DFT results

Crystal  Symmetry  Method  Unit-cell parameter a [angstrom]
LaYAl2  Fm-3m  r2SCAN meta-GGA  7.412